GaIn3SbPAs2 (space group #8)
functional: r²SCAN
mean nearest-neighbour (NN) distance of phosphorus for a coordination number of 4: 2.562 Å
mean nearest-neighbour (NN) distance of antimony for a coordination number of 4: 2.761 Å

GaInAsP (space group #9)
functional: HSE06
mean nearest-neighbour (NN) distance of phosphorus for a coordination number of 4: 2.469 Å
mean nearest-neighbour (NN) distance of arsenic for a coordination number of 4: 2.546 Å

Tl2AsPF8 (space group #5)
functional: r²SCAN
mean nearest-neighbour (NN) distance of phosphorus for a coordination number of 4: 1.707 Å

Ru4As6BiP (space group #8)
functional: r²SCAN
mean nearest-neighbour (NN) distance of phosphorus for a coordination number of 4: 2.451 Å
mean nearest-neighbour (NN) distance of bismuth for a coordination number of 4: 2.636 Å

In2Al4AsP3Sb2 (space group C2)
functional: HSE06
mean nearest-neighbour (NN) distance of phosphorus for a coordination number of 4: 2.450 Å
mean nearest-neighbour (NN) distance of arsenic for a coordination number of 4: 2.550 Å

AlGaIn2P4 (space group #8)
functional: HSE06
mean nearest-neighbour (NN) distance of phosphorus for a coordination number of 4: 2.462 Å

Al2In4AsPSb4 (space group #5)
functional: HSE06
mean nearest-neighbour (NN) distance of phosphorus for a coordination number of 4: 2.540 Å
mean nearest-neighbour (NN) distance of arsenic for a coordination number of 4: 2.624 Å

GaIn5P2Sb4 (space group #8)
functional: r²SCAN
mean nearest-neighbour (NN) distance of phosphorus for a coordination number of 4: 2.595 Å